Simulation summary

ScIr6Ga5 in Cmmm by DFT-r2SCAN -> electrons per atom (filled shells, Sc 3d) 1.9, band centre from the Fermi level (filled shells, Sc 3d) -3.90 eV, electrons per atom (filled shells, Ir 5d) 8.1, band centre from the Fermi level (filled shells, Ir 5d) -3.76 eV, electrons per atom (filled shells, Ga 4s) 1.0, band centre from the Fermi level (filled shells, Ga 4s) -8.83 eV
Mg4CoZn in I4/mcm by DFT-r2SCAN -> electrons per atom (filled shells, Co 3d) 8.2, band centre from the Fermi level (filled shells, Co 3d) -1.86 eV, electrons per atom (filled shells, Zn 3d) 10, band centre from the Fermi level (filled shells, Zn 3d) -7.57 eV
La3RuC4 in C2/m by DFT-r2SCAN -> electrons per atom (filled shells, C 2p) 3.0, band centre from the Fermi level (filled shells, C 2p) -4.68 eV
ZrCuAs2 in I4/mmm by DFT-r2SCAN -> electrons per atom (filled shells, Zr 4d) 3.1, band centre from the Fermi level (filled shells, Zr 4d) -3.45 eV, electrons per atom (filled shells, Cu 3d) 9.7, band centre from the Fermi level (filled shells, Cu 3d) -3.86 eV, electrons per atom (filled shells, As 4s) 1.6, band centre from the Fermi level (filled shells, As 4s) -12.08 eV
MnAlGeO5 in Pnnm by r²SCAN+U -> electrons per atom (filled shells, Mn 3d) 4.9, band centre from the valence band top (filled shells, Mn 3d) -3.36 eV, electrons per atom (filled shells, Al 3p) 0.6, band centre from the valence band top (filled shells, Al 3p) -4.29 eV, electrons per atom (filled shells, Ge 4s) 0.5, band centre from the valence band top (filled shells, Ge 4s) -8.06 eV
Y2Au4Ga3Ge in P-4m2 by DFT-r2SCAN -> electrons per atom (filled shells, Y 4d) 2.0, band centre from the Fermi level (filled shells, Y 4d) -2.47 eV, electrons per atom (filled shells, Au 5d) 9.5, band centre from the Fermi level (filled shells, Au 5d) -5.38 eV, electrons per atom (filled shells, Ga 4s) 1.3, band centre from the Fermi level (filled shells, Ga 4s) -6.91 eV
La5Ni2Ge in I4/mcm by DFT-r2SCAN -> electrons per atom (filled shells, Ge 4s) 1.4, band centre from the Fermi level (filled shells, Ge 4s) -8.00 eV, electrons per atom (filled shells, Ge 4p) 3.0, band centre from the Fermi level (filled shells, Ge 4p) -1.83 eV
Y3Mg2Ir2PdZn in Amm2 by DFT-r2SCAN -> electrons per atom (filled shells, Y 4d) 2.2, band centre from the Fermi level (filled shells, Y 4d) -2.55 eV, electrons per atom (filled shells, Ir 5d) 8.3, band centre from the Fermi level (filled shells, Ir 5d) -2.45 eV, electrons per atom (filled shells, Pd 4d) 9.5, band centre from the Fermi level (filled shells, Pd 4d) -3.53 eV
Ba2VSe3F2 in Pnma by DFT-r2SCAN -> electrons per atom (filled shells, Ba 5p) 6.0, band centre from the valence band top (filled shells, Ba 5p) -12.29 eV, electrons per atom (filled shells, V 3d) 3.6, band centre from the valence band top (filled shells, V 3d) -2.01 eV, electrons per atom (filled shells, Se 4p) 4.8, band centre from the valence band top (filled shells, Se 4p) -2.14 eV
Cu10Mn2Fe3Sn5S20 in I222 by DFT-r2SCAN -> electrons per atom (filled shells, Sn 5s) 1.3, band centre from the valence band top (filled shells, Sn 5s) -8.88 eV, electrons per atom (filled shells, Sn 5p) 2.0, electrons per atom (filled shells, S 3p) 4.8, band centre from the valence band top (filled shells, S 3p) -4.15 eV
Rh2MnGa in P4/mmm by DFT-r2SCAN -> electrons per atom (filled shells, Ga 4p) 2.2, band centre from the Fermi level (filled shells, Ga 4p) -4.02 eV
YMgZn2 in Fm-3m by DFT-r2SCAN -> electrons per atom (filled shells, Y 4d) 3.2, band centre from the Fermi level (filled shells, Y 4d) -2.09 eV, electrons per atom (filled shells, Zn 3d) 10, band centre from the Fermi level (filled shells, Zn 3d) -7.53 eV